Calculations on Co impurity at the Σ7 (321)[-111] symmetric tilt grain boundary of face-centered cubic Ir (ground-state solute position, one solute per 0.83 nm² of boundary) with r2SCAN yield a d_min(Co-Ir) at the Co solute of 2.69 angstrom, a Bader partial charge of the Co impurity atom of 0.62 e, a local magnetic moment of the Co solute from Hirshfeld analysis of 2.00 μ_B and a V_Voronoi of the Co solute of 14.1 Å3.